Compound	Space group	System	Method	Specific surface energy [J m-2]
Zr₅Fe₄Co(110) slab	P4/mmm, no. 123	6.6 Å film	GGA-PBEsol	2.2
MgCdSeTe(112̄0) slab	R3m, no. 160	8.8 Å film	r²SCAN	0.3